DFT results

CeNiSn [F$\bar{4}$3m] | PBE | formation enthalpy: -0.63 eV per atom
Eu3(OH)F5 [Cm] | r2SCAN | formation enthalpy: -3.51 eV per atom
NiMnSe$_{3}$ [P$\bar{3}$m1] | r2SCAN+rVV10 | formation enthalpy: -0.50 eV per atom
CuNb$_{4}$N$_{5}$ [P$\bar{6}$m2], spin polarization neglected | r2SCAN | formation enthalpy: -0.97 eV per atom
MnCoBe$_{4}$ [P6$_{3}$mc] | r2SCAN | formation enthalpy: -0.30 eV per atom
MnPdCl6 [R-3] | PBE+U | formation enthalpy: -0.92 eV per atom
InAl$_{4}$Sb$_{5}$ [I$\bar{4}$] | r2SCAN | formation enthalpy: -0.27 eV per atom
Cu$_{2}$SiSe$_{3}$ [Cc] | r2SCAN+rVV10 | formation enthalpy: -0.34 eV per atom